PBE0-D3(BJ)//ωB97X-D3(BJ) predicts that the gas-phase dissociative electron attachment e⁻ + SbH(iPr)2 → Sb(iPr)2⁻ + H (remark: not checked against measurements) has a thermochemical threshold energy at 0 K of 1.73 eV.

HSE06 on r2SCAN geometries predicts that an O atom (bonded to 2 In and 1 Zn; 2.84 Å from the defect) at an O vacancy holding one H (charge -1; as H on metal; the missing O was bonded to 3 In and 2 Zn; nearest metals In at 1.8 Å, Zn at 2.1 Å, In at 2.3 Å, In at 2.8 Å and Zn at 2.9 Å) in non-crystalline In-Zn oxide of metal composition In:Zn = 1:2 (remark: such values missed their lab check; a learned potential made the glass; it may ionize in a larger cell; metals trap two of the electrons, and in HSE06 such forms are almost never as stable as charge +1) has a quadrupole coupling C_Q of ¹⁷O of 3.49 MHz.

HSE06 predicts that the complex formed by substitutional Hf on the Y site and substitutional F on the O site in C-type O3Y2 (most stable configuration of each charge state) (remark: the supercell may bias an open shell's anisotropy; not checked against measurements) has a change in formation energy at a hydrostatic volume change of -1.5% (charge -1, Fermi level at the valence band top) of 44 meV, a change in formation energy at a hydrostatic volume change of +1.5% (charge -1, Fermi level at the valence band top) of -49 meV, a change in formation energy at -2% biaxial strain in the (001) plane in the most favourable orientation (charge -1, Fermi level at the valence band top) of 15 meV, a change in formation energy at +2% biaxial strain in the (001) plane in the most favourable orientation (charge -1, Fermi level at the valence band top) of -156 meV, a change in formation energy at -1% strain under uniaxial stress along [110] in the most favourable orientation (charge -1, Fermi level at the valence band top) of -35 meV and a change in formation energy at +1% strain under uniaxial stress along [110] in the most favourable orientation (charge -1, Fermi level at the valence band top) of -57 meV.

r2SCAN gives Y impurity at the Sigma 3 (112) symmetric tilt boundary about [1-10] in bcc Mo (solute at the most compressed Mo site of the GB, 1 atom per 0.73 nm²) (remark: this method missed its lab check) a segregation energy from a substitutional site in bulk Mo (negative if bound) of 0.11 eV.

HSE06 on r2SCAN geometries gives a Ga atom (bonded to 4 O; 3.81 Å from the defect) at an O vacancy holding one H (charge -1; as H on metal; the missing O was bonded to 2 Ga and 1 Zn; nearest metals Ga at 1.5 Å, Ga at 1.7 Å, Zn at 2.1 Å, Zn at 3.2 Å and Zn at 3.4 Å) in amorphous multicomponent oxide with In, Ga and Zn cations in a mole ratio of 1:1:2 (remark: such values missed their lab check; a learned potential made the glass; metals trap two of the electrons, and in HSE06 such forms are almost never as stable as charge +1) a quadrupole coupling C_Q of ⁷¹Ga of -8.8 MHz.

PBE0-D3(BJ)//ωB97X-D3(BJ) gives the gas-phase dissociative ionization e⁻ + Se(NEt2)(OH) → Se(NEt2)⁺ + OH + 2 e⁻ (remark: not checked against measurements) a thermochemical threshold energy at 0 K of 9.99 eV.

r2SCAN gives the complex formed by the O vacancy and substitutional La on the Hf site in monoclinic HfO2 (P2_1/c) (defect charge -1, O site with CN = 3, host d(O–Hf) = 2.04–2.14 Å) (remark: such values missed their lab check) an initial-state O 1s binding-energy shift from the perfect crystal (one atom 3.1 Å from the defect's centre) of -0.06 eV, an initial-state O 1s binding-energy shift from the perfect crystal (mean over 2 atoms 3.3 Å from the defect's centre, the lower in value of 2 sorts there) of -0.48 eV, an initial-state O 1s binding-energy shift from the perfect crystal (one atom 3.3 Å from the defect's centre, the higher in value of 2 sorts there) of -0.16 eV, an initial-state O 1s binding-energy shift from the perfect crystal (one atom 3.4 Å from the defect's centre) of -0.05 eV, an initial-state O 1s binding-energy shift from the perfect crystal (one atom 3.9 Å from the defect's centre) of -0.07 eV and an initial-state O 1s binding-energy shift from the perfect crystal (one atom 4.9 Å from the defect's centre) of -0.37 eV.

r2SCAN predicts that ZnTe (F-43m) with 6.25% of the Te atoms replaced by As (1.1×10²¹ cm⁻³) (charge-neutral periodic doping, cell fixed to the undoped r2SCAN+rVV10 lattice, dopant site symmetry -43m) (remark: not checked against measurements) has a mean nearest-neighbor distance of As of 2.408 Å, a displacement of As from the lattice site of 0.00 Å and a mean nearest-neighbor distance of the replaced atom in the undoped host of 2.633 Å.

HSE06-D3(BJ)//r2SCAN+rVV10 predicts that the reaction Ge-H* + Zr(NMe2)4 → Ge-NMe2* + ZrH(NMe2)3 (ligand's swap with surface hydrogen) on Ge(100)-(2×1), with one H on each dimer atom (1.28 nm² cell) (remark: not checked against measurements) has an adsorption energy before reaction (negative if bound) of -0.85 eV, a reaction energy (from the separated reactants to the separated products) of 0.77 eV, a reaction energy (from the separated reactants to the adsorbed products, before desorption) of -0.52 eV and a desorption energy of the gaseous product of 1.29 eV.

RPBE//rev-vdW-DF2 predicts that the reaction Ni(iPr-amd)2* → Ni(CH3CH(CH3)NC(CH3)NC(CH3)CH3)(iPr-amd)* + H* on Al/Ni-terminated NiAl(110) precovered with 7.3 CH3 per nm² (1.64 nm² cell, iPr-amd: N,N'-diisopropylacetamidinate) (remark: the reactant is unbound in this method, so this means little) has an activation barrier from the adsorbed reactant of 1.72 eV.

r2SCAN predicts that an O atom (bonded to 3 Ga; 2.50 Å from the defect) at interstitial H (charge -1; as H on metal; nearest metals Ga at 1.7 Å, Ga at 1.8 Å, Ga at 2.6 Å, Ga at 2.9 Å and Ga at 3.2 Å) in am-Ga2O3 (remark: such values missed their lab check; a learned potential made the glass; usually not the lowest form at this charge) has a quadrupole coupling C_Q of ¹⁷O of 5.83 MHz and a field-gradient asymmetry η of 0.74.

harmonic transition-state theory on rev-vdW-DF2 gives the reaction HCOOH* → COOH* + H* on Ir(111) precovered with 1.9 hfac per nm² (1.61 nm² cell, hfac: hexafluoroacetylacetonate) (remark: this method missed its lab check on clean surfaces' barriers; any barrier to entering the layer is left out) a log10 of the reaction probability per collision from the gas (300 °C, if the layer doesn't block it) of -3.8.

r2SCAN gives a P interstitial defect in cubic CTi (Fm-3m) (most stable, P replaces an C atom and kicks it out, 1 C and 6 Ti around P, host C displaced off lattice sites, P chemical potential from P2 molecules in the gas phase) (remark: not checked against measurements; the lowest interstitial has a host atom off its site, which may take a high barrier to reach; in the undisturbed crystal it would dissolve less, bind to vacancies more strongly and perhaps move faster) a solution energy (without zero-point energy) of 3.24 eV and a solution energy (with zero-point energy) of 3.30 eV.

B2GP-PLYP-D3(BJ)//ωB97X-D3(BJ) predicts that the gas-phase dissociative ionization e⁻ + W(CO)4(NCMe) → W(CO)4⁺ + MeCN + 2 e⁻ (NCMe: acetonitrile) (remark: not checked against measurements) has a thermochemical threshold energy at 0 K of 9.97 eV.

HISS predicts that a N interstitial defect in bixbyite In2O3 (total spin moment of 0 μB in the +3 charge state and 1 μB in the +2 charge state) (remark: such values missed their lab check) has a relaxation energy (charge +3, from the geometry of charge +2) of 1.54 eV and a relaxation energy (charge +2, from the geometry of charge +3) of 1.66 eV.

B3LYP-D4/C-PCM predicts that the 2nd intermediate of Si-O scission in SiO2 wet etching (etchant H3PO4, water solvent, cluster model Si(OH)3-OSiH3) (1 further explicit water, etchant at 1 mol/L, associative path; at this point: adduct) has a Si-O distance (bond to the leaving group) of 1.914 Å.